Calculated properties

Q: What does r2SCAN+rVV10 give for an inhibitor layer of bis(dimethylamino)dimethylsilane (bound by SiMe2(NMe2)2 + H* → SiC4H12N* + C2H7N) on amorphous MoO3 with 4.1 OH per nm² (a model of molybdenum's native oxide) (1.46 nm² cell, 0.7 molecules per nm²) (remark: one patch of a glass that a learned potential made; this layer may not form)?
A: The vacuum-aligned highest occupied level of the slab is -5.69 eV and the LUMO energy of the slab relative to the vacuum level is -5.40 eV.

Task: estimate the r2SCAN+rVV10 result for a full inhibitor layer of ethanol (bound by EtOH + OH* → C2H5O* + H2O) on (0001) surface of wurtzite CoO bearing 5.7 bridging OH groups per square nanometre, representing cobalt native oxide (1.40 nm² supercell, coverage of 5.7 molecules/nm²).
Answer: vacuum-aligned highest occupied level of the slab -3.50 eV and LUMO energy of the slab relative to the vacuum level -2.53 eV

Task: estimate the r2SCAN+rVV10 result for an inhibitor layer of p-toluidine (bound by toluidine + OH* → C7H8N* + H2O) on a-HfO2 with a surface OH coverage of 6.7 per nm² (1.19 nm² supercell, coverage of 0.8 molecules/nm²) (remark: one patch of a glass that a learned potential made).
Answer: vacuum-aligned highest occupied level of the slab -4.65 eV and LUMO energy of the slab relative to the vacuum level -1.40 eV